Simulation summary

With optB86b-vdW, we obtain for the (100) surface of La2SnO5 (space group Pbam) (9.8 Å film) an ionisation energy of 6.0 eV.